DFT results

With r²SCAN, we obtain for the Co-Ni-Pt compound Co₂NiPt (I4̄m2) a plasma frequency of 6.37 eV, a root-mean-square Fermi velocity of 5.26 ×10⁵ m/s, a figure of merit ρ_0λ of 7.67 ×10⁻¹⁶ Ω m², a smallest intraband plasma frequency of 6.19 eV, a max. plasma freq. of 6.71 eV and a ρ_0λ along the best axis of 6.86 ×10⁻¹⁶ Ω m².
With r2SCAN+U shifted to the HSE06 gap, we obtain for B1 Na3 O7 Si1 V1 (P2₁/m) an E_onset (direct absorption, α = 1/μm) of 3.20 eV, a calculated onset–gap separation (E_onset − E_gap) of 0.10 eV, an E_onset (direct absorption, α = 10/μm) of 4.70 eV, a direct absorption coefficient at 589 nm of 0.00 per μm and an ideal solar cell efficiency for a 0.5 μm thick absorber with direct absorption only of 1.2 %.
Calculations on Cs₂CaVBr₆ (cesium calcium vanadium bromide) (R3̄m) with r2SCAN+U+rVV10 shifted to the HSE06 gap yield a long-wavelength index of refraction of 1.78, a clamped-ion dielectric permittivity ε(∞) of 3.16, a 589 nm refractive index of 1.81, a static electronic birefringence of 0.011, a birefringence at a wavelength of 589 nm of 0.013 and an Abbe's number of 37.
With r²SCAN, we obtain for the Cr-Fe-Ru compound CrFe₂Ru (P4/mmm) a V_zz(Ru) of -3.13 ×10²¹ V/m², an electric field gradient asymmetry η at the ruthenium nucleus of 0.00, an absolute value of eQV_zz/h at the ruthenium nucleus of 34.9 MHz and a highest pure quadrupole resonance frequency of ruthenium of 10.5 MHz.
Calculations on C₁₆H₁₃BrO₂ (Cc) with r2SCAN+rVV10 yield an average Bader charge of C of 0.10 e, an average Bader charge of H of 0.06 e, an average Bader charge of O of -1.16 e and an average Bader charge of Br of -0.07 e.
With r²SCAN, we obtain for the Fe-Pd-Pt compound FePd₄Pt₄ (I4/mmm) a mean atomic volume of 14.9 A^3/atom.
With r²SCAN, we obtain for Hf3Rh2Ga3 (P-62m) an interband ε_2 at 3 eV of 17 and an interband ε_2 at 5 eV of 11.
Calculations on La4 P1 Sb2 Se1 (P2/m) with r2SCAN+rVV10 yield an optical dielectric constant (real part, 633 nm) of 8.1 and an ε_2 at 633 nm of 7.5.
With r²SCAN, we obtain for Ca1 S8 Si2 Y2 (Cc) a band-gap shift per unit pressure of -39.0 meV/GPa, a calculated slope of E_g versus the natural logarithm of volume of 1.72 eV, a calculated slope of the minimum direct gap vs. ln(V/V_0) of 1.54 eV and a bulk modulus of elasticity of 44.0 GPa.
Calculations on ZrCo₃B₂ (zirconium cobalt boride) (R3̄m) with r²SCAN yield a V_zz(B) of -0.71 ×10²¹ V/m², an electric field gradient asymmetry η at the boron nucleus of 0.53, an absolute value of eQV_zz/h at the boron nucleus of 0.696 MHz and a highest pure quadrupole resonance frequency of boron of 0.364 MHz.
With r2SCAN shifted to the HSE06 gap, we obtain for N2 O3 Ti3 (Cm) an E_onset (direct absorption, α = 1/μm) of 2.97 eV, a calculated onset–gap separation (E_onset − E_gap) of 0.13 eV, an E_onset (direct absorption, α = 10/μm) of 3.08 eV, a direct absorption coefficient at 589 nm of 0.00 per μm and an ideal solar cell efficiency for a 0.5 μm thick absorber with direct absorption only of 4.7 %.
Calculations on Co1 O24 P6 V5 (P1) with r2SCAN+U yield a net magnetic moment μ of 0.00 μB/atom.
Calculations on Sc4RuZn3 (P4/mmm) with r²SCAN yield an average imaginary part of the interband relative permittivity (800–2500 nm) of 12.
With r²SCAN, we obtain for Y₂RhGe₃ (yttrium rhodium germanide) (Pmm2) an interband ε_2 at 3 eV of 12 and an interband ε_2 at 5 eV of 8.7.
Calculations on C13H14N6O2 (P-1) with r2SCAN+rVV10 shifted to the HSE06 gap yield a refractive index at 589 nm at 39° to the c axis of 1.67, a refractive index for 589 nm light polarised at an angle of 24° to the a-axis of 1.76 and a refractive index at 589 nm for light polarized at 35° to b of 1.91.
With r²SCAN, we obtain for NaCdAs (Pnma) a K/G of 1.98, a longitudinal wave velocity of 3.81 km/s, a transverse acoustic velocity of 2.10 km/s, a Debye velocity of 2.34 km/s, a θ_D of 246 K and a minimum phonon thermal conductivity of 0.56 W/(m·K).
Calculations on Sc2AlSnC (P4/mmm) with r²SCAN yield an average Bader charge of Sc of 1.54 e, an average Bader charge of Al of 1.57 e, an average Bader charge of Sn of -1.82 e and an average Bader charge of C of -2.82 e.
Calculations on the Zr-Co-In-Sn compound Zr₄Co₂In₄Sn (P2/m) with r²SCAN yield a largest sphere-integrated spin magnetic moment of 1.24 μ_B.
With r²SCAN, we obtain for MgZn2-type ThTc₂ an elastic tensor component C11 of 211 GPa, an elastic tensor component C12 of 206 GPa, an elastic tensor component C13 of 126 GPa, an elastic tensor component C33 of 216 GPa and an elastic tensor component C44 of 10.7 GPa.
Calculations on V9GaGeSi (Pmm2) with r²SCAN yield a V 3d partial density of states at the Fermi level per eV per V atom of 1.32, a Ga 4s partial density of states at the Fermi level per eV per Ga atom of 0.017, a Ga 4p partial density of states at the Fermi level per eV per Ga atom of 0.29, a Ge 4s partial density of states at the Fermi level per eV per Ge atom of 0.017, a Ge 4p partial density of states at the Fermi level per eV per Ge atom of 0.19 and a Si 3p partial density of states at the Fermi level per eV per Si atom of 0.17.
Calculations on the Y-Ir-Zn compound Y₅Ir₂Zn (I4/mcm) with r²SCAN yield a formation enthalpy of -0.64 eV/atom.
Calculations on Ag1 C2 Na1 O6 (R3̄) with HSE06 yield a maximum magnitude of the atomic-sphere moment μ(Ag) of 0.78 μ_B and a maximum magnitude of the atomic-sphere moment μ(O) of 0.14 μ_B.
With r2SCAN + SOC, we obtain for the Rb-In-Pb compound Rb₅InPb₈ (R3̄m) a valence-band spin splitting Δ_v of 0.00 meV, an α (VB spin splitting) of 0.00 eV Å, a conduction-band spin splitting of 0.00 meV and a spin-splitting coefficient α for conduction electrons of 0.00 eV Å.
Calculations on CuCrSnS₄ (copper chromium tin sulfide) (Imma) with HSE06 yield a calculated energy gap of 1.27 eV. As measured, CuCrSnS4 (cubic, Fd-3m) has a band gap of 0.9 eV.